Compound & Space group & Functional & Elastic shear modulus [GPa] & Young's modulus E [GPa] \\
\hline
monoclinic Li$_3$Fe$_2$O$_5$ & Cm, no. 8 & r2SCAN+U & 87 & 211 \\
tetragonal Nb$_4$W$_5$Bi & P4/m, no. 83 & DFT (r2SCAN) & 84 & 225 \\
hexagonal Ti$_2$Sn & P6$_3$/mmc, no. 194 & DFT (r2SCAN) & 67 & 169 \\
L21 Fe$_2$VGa & - & DFT (r2SCAN) & 97 & 242 \\
trigonal Ra$_2$SiO$_4$ & P$\bar{3}$m1, no. 164 & DFT (r2SCAN) & 29 & 75 \\
La2Fe3Si4 & Cmcm & DFT (r2SCAN) & 65 & 159 \\
CuMoO3 & R-3m & r2SCAN+U+rVV10 & 24 & 55 \\
tetragonal NbMn$_4$Al$_8$ & I4/mmm, no. 139 & DFT (r2SCAN) & 77 & 188 \\